PBE predicts that Ga3Al5As8 (P3m1, trigonal) (-2.4% biaxial strain in the (11-20) plane) has an average volume per atom of 23 Å3/atom.
PBEsol gives TaNbTi2Si4 (Pmmm, orthorhombic) (at 2.5 GPa) an average volume per atom of 15 Å3/atom.
PET-MAD-S 1.6+D3(BJ) (machine-learned potential) gives HfMoO5 (Pm, monoclinic) (-3% uniaxial strain along [100]) an average volume per atom of 13 Å3/atom.
PBE gives Sr2N (R-3m, rhombohedral) an average volume per atom of 30 Å3/atom.